First-principles data

dissociation of adsorbed N2H4 into 2 adsorbed NH2 on Ru(0001) at a Cp precoverage of 1.9 nm⁻², lateral cell area: 1.59 nm² by optB88-vdW//rev-vdW-DF2 (remark: not checked against measurements) -> reaction energy with each species adsorbed separately -1.90 eV
amorphous SiO2 surface bearing 4.1 OH groups per nm², reaction [C4H7O2]* + Ru(EtCp)2 → EtCp* + [C4H7O2]Ru(EtCp) (Ru(EtCp)2 = bis(ethylcyclopentadienyl)ruthenium) at a full inhibitor layer of butanoic acid (bound by nPrCOOH + OH* → C4H7O2* + H2O; 3.4 per nm²), slab cell with a surface area of 1.45 nm² by r2SCAN+rVV10 (remark: not checked against measurements; one patch of a glass that a learned potential made; the separated products may be too high; the slab has a lower form) -> overall energy change of reaction from isolated reactants to isolated products 3.22 eV
clean W(110), reaction Hf(NMe2)4 → Hf(NMe2)3* + NMe2* (Hf(NMe2)4 = tetrakis(dimethylamido)hafnium) at a full inhibitor layer of isopropanol (bound by iPrOH → C3H7O* + ½ H2; 4.0 per nm²), slab cell with a surface area of 1.48 nm² by optB88-vdW//r2SCAN+rVV10 (remark: not checked against measurements) -> reaction energy from the separated reactants to the adsorbed products 1.45 eV
dimerized Si(100)-(2×1) slab bearing one OH per dimer along one side of the row and one H per dimer along the other, reaction Mo(CO)6 → Mo(CO)5* + CO, slab cell with a surface area of 1.18 nm² by rev-vdW-DF2//r2SCAN+rVV10 (remark: not checked against measurements) -> reaction energy from the separated reactants to the adsorbed products 0.50 eV, overall energy change of reaction from isolated reactants to isolated products 0.63 eV, desorption energy of the gaseous by-product 0.13 eV
NH3 + Br → NH2 + HBr reaction with all species adsorbed on Mo(110) by r2SCAN+rVV10//rev-vdW-DF2 (remark: not checked against measurements) -> reaction energy with each species adsorbed separately 1.87 eV
reaction Ir(C2H4)2(acac)* → Ir(C2H4)(acac)* + C2H4* on Ir(111), acac: acetylacetonate by rev-vdW-DF2 (remark: this method puts whole depositions too far uphill) -> reaction energy with each species adsorbed separately -0.75 eV